First-principles data

LDA on r²SCAN+rVV10 geometries predicts that a free-standing (100) film of 6 cation layers cut from antipolar orthorhombic (Pbca) ZrO2 (indexed on a 10.1 × 5.3 × 5.1 Å cell, with 1 H2O taken up on each face per 27 Å² cell) (remark: not checked against measurements) has an energy relative to the bulk monoclinic (P21/c) phase and free H2O at 0 K of 214.5 meV per cation and an energy of the crystal that it was cut from relative to the bulk monoclinic (P21/c) phase of 26.4 meV per cation.

CCSD(T)//ωB97X-D3(BJ) predicts that the gas-phase reaction HCl + cyclo[OSiH2OSiH2] → HOSiH2OSiH2Cl (second reactant: a molecular model of a siloxane ring of two Si; surface modeled: silica) (remark: not checked against measurements; part of the path wasn't followed, so the barrier may be higher) has an activation enthalpy at 298 K (from separated reactants, singlet path) of 44.7 kJ/mol.

transition-state theory with Eckart tunneling on ωB97M-V//ωB97X-D3(BJ) predicts that SiH2Cl2 + HCOOH → SiH2ClOCHO + HCl (gas-phase protonolysis) (remark: this method missed its lab check on rates) has a log10 of the reaction probability per collision (100 °C, high-pressure limit) of -14.5, a log10 of the reaction probability per collision (200 °C, high-pressure limit) of -12.6, a log10 of the reaction probability per collision (300 °C, high-pressure limit) of -11.3 and a log10 of the reaction probability per collision (400 °C, high-pressure limit) of -10.4.

LAK on r²SCAN geometries gives an In atom (bonded to 6 O at 2.10 to 2.38 Å) in InGaZnO4 in a low-density amorphous state at 5.24 g/cm³ (defect-free, melt-quenched sample 5) (remark: such values missed their lab check, which had only other elements; a learned potential made the glass; the sign means little, as η is near 1) a quadrupole coupling C_Q of ¹¹⁵In of -186 MHz.

DFT-r2SCAN gives an O vacancy (charge +1) in amorphous multicomponent oxide with In, Ga and Zn cations in a mole ratio of 3:2:1 (remark: not checked against measurements; a learned potential made the glass; such forms are almost never the stable ones; most sites may ionize in a larger cell) a standard deviation of the whole ESR pattern from In, Ga and H hyperfine splittings (mean over 17 sites) of 186.1 mT, a standard deviation of the whole ESR pattern from In, Ga and H hyperfine splittings (lowest of 17 sites) of 37.8 mT, a standard deviation of the whole ESR pattern from In, Ga and H hyperfine splittings (highest of 17 sites) of 451.8 mT and a scatter (1σ) of the standard deviation of the whole ESR pattern from In, Ga and H hyperfine splittings (over 17 sites) of 122.7 mT.

r²SCAN+rVV10//rev-vdW-DF2 predicts that SiH3Br/t-WSi2(112) (Si-terminated) (remark: the same calculation in rev-vdW-DF2 missed its lab check) has an adsorption energy (negative if bound) of -0.42 eV and a formation energy (against SiH4(g), HBr(g) and H2(g)) of -1.19 eV.

rev-vdW-DF2 predicts that the reaction Ti(N(CH3)2)3* → Ti(N(CH3)2)2* + N(CH3)2* on N/Ti-terminated TiN(100) (remark: this method missed its lab check) has an activation barrier from the adsorbed reactant of 1.60 eV.

HSE06 on r²SCAN+rVV10 geometries predicts that the 180° domain wall on (21-30) in wurtzite GaN (an IDB* with a kink every 2½ cells, whose step moves those kinks) (remark: not checked against measurements; small changes of the gap are unreliable) has a calculated band gap (of a single domain, on the supercell's k-mesh) of 3.22 eV, a calculated band gap (with the walls, on the supercell's k-mesh) of 3.23 eV, a valence band edge relative to a single domain's of 0.02 eV and a conduction band edge relative to a single domain's of 0.03 eV.

DFT-HSE06 predicts that titanium incorporated on the germanium sublattice in rutile GeO2 (M_tot = 0 μ_B at q = 0, M_tot = 1 μ_B at q = -1) has a transition level above valence band (0/-1) of 3.56 eV and a transition level below conduction band (0/-1) of 0.21 eV.

rev-vdW-DF2 predicts that the reaction CH3CH* + O* → CH3C* + OH* on Rh(111) (remark: not checked against measurements) has a reaction energy (each species adsorbed separately) of -0.50 eV.

DFT-HSE06 gives Nb on Al's site in a stack of amorphous Al2O3 between Mo(110) electrodes with 6.2 more O per nm² (2.1 Å from the electrode's outer plane at interface 1, at a site bonded to 5 O, 8.9×10¹³ per cm²) (remark: one site in one model; only its sign was checked against measurements) a shift of the electron barrier (positive if the effective work function rises) of 0.08 eV.

optB88-vdW//r²SCAN+rVV10 gives the reaction AlCl3 → AlCl2* + Cl* at a full inhibitor layer of aniline (bound by aniline → C6H6N* + ½ H2; 1.9 per nm²), less one molecule per cell, on bare Ru(0001) (1.57 nm² cell) (remark: not checked against measurements) a transition-state energy (relative to the separated reactants) of -2.42 eV, an activation barrier (from the adsorbed state) of 0.05 eV, a shift of the transition-state energy by the inhibitor (inhibited less uninhibited surface, each at its best site) of -0.22 eV and a reaction energy (from the separated reactants to the adsorbed products) of -2.78 eV.